DFT results

With HSE06, we obtain for cubic Y$_6$Ga$_2$O [Fm-3m] (remark: doubtful: it includes the strain energy of another functional's geometry) an E$_f$ of -0.9 eV per atom.

Calculations on monoclinic Al$_5$Sn$_2$ [C2/m] with PET-OMAD-S (machine-learned potential) yield an E$_f$ of 0.1 eV per atom.

Calculations on tetragonal VZn [P4/nmm] with MACE-MPA-0 (machine-learned potential) yield an E$_f$ of 0.0 eV per atom.

Calculations on OsTeSe [P2/m] with PET-OMat-S (machine-learned potential) yield an E$_f$ of -0.1 eV per atom.